Simulation summary

formula  case  method  remark  thermodynamic transition level ε(+2/+1) relative to the valence band maximum of amorphous InGa3Zn2O8 [eV]
Zn_Hf near the a-HfO2/a-InGa3Zn2O8 interface  0.1 Å from interface 1 in a-InGa3Zn2O8, coordinated by 6 O  TASK  one site in one model; one charge is only metastable; the glass itself may hold the carrier; includes a wider rearrangement of the stack; involves a charge at which the stack's own anions bond to each other; not converged with the cell's size; the same calculation in HSE06 missed its lab check  -0.80